Calculated properties

Within r2SCAN+rVV10, mixed-valence perovskite CsAuI$_3$ (213) is found to have a surface energy of 0.23 J/m2.

Within r²SCAN, the (100) surface of Mg2ZrSn2Se8 (P212121) is found to have a surface energy of 0.27 J/m2.

The (010) surface of Cs5Sc4O8 (Cmmm) was studied in r2SCAN+rVV10, where its surface energy equals 0.05 J/m2.

Within PBEsol, the (001) facet of MgZnAlO$_2$(BO$_3$) (#55) is found to have a surface energy of 1.08 J/m2.

Within r2SCAN+U+rVV10, TiF$_4$ (01-1) (#1) is found to have a surface energy of 0.33 J/m2.

Sc$_2$Hf$_2$ZrGe$_3$ (312) (#63) was studied in r²SCAN, where its surface energy equals 1.61 J/m2.

Within r2SCAN+rVV10, Mg$_3$GaN (210) (#221) is found to have a surface energy of 1.30 J/m2.

The (101) surface of Ba6Ti3Te2O18 (Immm) was studied in r²SCAN, where its surface energy equals 0.78 J/m2.

Zn$_9$In(CN$_2$)$_{10}$ (1-10) (#1) was studied in r²SCAN, where its surface energy equals 0.38 J/m2.

Mg$_3$HgS$_4$ (310) (#215) was studied in r²SCAN (remark: perhaps lowered by a distortion), where its surface energy equals 0.70 J/m2.

Within r²SCAN, ReAlSi (101) (#129) is found to have a surface energy of 2.70 J/m2.

Within r²SCAN, Sr$_3$YScO$_6$ (10-10) (#167) is found to have a surface energy of 1.21 J/m2.

HfTiCu (21-31) (#194) was studied in r²SCAN, where its surface energy equals 1.96 J/m2.

Within r²SCAN, the (201) surface of ZrTaIr2SnSb (P-4m2) (remark: may be polar) is found to have a surface energy of 2.07 J/m2.

Na$_3$PtAu$_2$Sn$_3$ (30-31) (#189) was studied in r²SCAN, where its surface energy equals 0.63 J/m2.

Within PBEsol, AcNiC$_2$ (111) (#38) (without spin polarization) is found to have a surface energy of 1.10 J/m2.

The (110) surface of TaSi4N7 (F-43m) was studied in r²SCAN, where its surface energy equals 1.79 J/m2.

Within r²SCAN, TiTcSi (10-10) (#189) is found to have a surface energy of 2.91 J/m2.

Within r²SCAN, HfW$_2$O$_6$ (100) (#62) is found to have a surface energy of 1.33 J/m2.

The (311) surface of half-Heusler LiGaSn (F-43m) was studied in r²SCAN, where its surface energy equals 0.89 J/m2.

Within r2SCAN+rVV10, Rh$_2$SnAs (11-1) (#11) is found to have a surface energy of 1.66 J/m2.

Within r²SCAN, the (111) surface of OsGaAl (Fdd2) (remark: may be polar) is found to have a surface energy of 2.07 J/m2.

CaLaPd$_6$B (111) (#216) was studied in r²SCAN, where its surface energy equals 1.17 J/m2.

Within r²SCAN, Cd$_2$Cr$_3$IrS$_8$ (01-15) (#166) (remark: may be polar) is found to have a surface energy of 0.98 J/m2.

Y$_3$SiN$_4$F (100) (#140) was studied in r²SCAN, where its surface energy equals 1.73 J/m2.

Ga$_2$GeTe$_2$ (0001) (#156) was studied in r2SCAN+rVV10, where its surface energy equals 0.12 J/m2.

Hf$_2$Ti$_5$Al$_{13}$ (113) (#123) was studied in r²SCAN, where its surface energy equals 1.61 J/m2.

Within r²SCAN, Li$_{10}$Mg$_3$Zn$_7$N$_{10}$ (105) (#115) (remark: may be polar) is found to have a surface energy of 1.13 J/m2.

The (103) surface of Ag2AlBSe4 (I-4) was studied in r²SCAN, where its surface energy equals 0.40 J/m2.

Within r²SCAN, the (10-2) surface of Na6MgScAl3SnO12 (C2) is found to have a surface energy of 0.84 J/m2.

Within r²SCAN, the (201) surface of Y2Cu8InSn (P-4m2) is found to have a surface energy of 1.32 J/m2.

Within r²SCAN, the (001) surface of MgV4O8 (Imm2) is found to have a surface energy of 0.67 J/m2.